Computed values

InGaZnO$_4$ in the amorphous phase, Ga atom (bonded to 4 O at 1.80 to 1.88 Å) (the highest in coupling of 3 such), quenched sample no. 3, free of defects by r2SCAN with semicore states (remark: such values missed their lab check; a learned potential made the glass) → ⁷¹Ga quadrupole coupling C_Q (eQV_zz/h) 22.6 MHz